First-principles data

tetragonal neodymium iridium phosphide (NdIrP) (I41md); r²SCAN; R at λ = 450 nm: 47 %; R at λ = 550 nm: 48 %; R at λ = 633 nm: 49 %; R at λ = 650 nm: 49 %
hexagonal hafnium zinc arsenide (Hf6ZnAs2) (P-62m); r²SCAN; R at λ = 450 nm: 48 %; R at λ = 550 nm: 53 %; R at λ = 633 nm: 57 %; R at λ = 650 nm: 57 %